First-principles data

Calculations on an O atom (bonded to 1 In, 1 Ga and 2 Zn at 1.85 to 2.28 Å) in amorphous InGaZnO4 of low density (5.53 g/cm³) (defect-free, quenched sample 2) with r2SCAN with semicore states (remark: such values missed their lab check; a learned potential made the glass) yield a quadrupole coupling C_Q of ¹⁷O of -3.86 MHz.